DFT results

Na3AgC2O6 (space group P-6m2) / PBEsol+D3 (remark: doubtful: the cell and its end members may not have kept one structure) / energy of mixing ΔE_mix (reference states: Na2CO3 and Ag2CO3, both in space group P63/mmc): -5.958 meV per atom
Ag1 C1 Na1 O3 (space group P63/mmc, no. 194) / MACE-MPA-0+D3(BJ) (machine-learned potential) (remark: doubtful: the cell and its end members may not have kept one structure) / energy of mixing ΔE_mix (reference states: Na2CO3 and Ag2CO3, both in space group P63/mmc): -23.47 meV per atom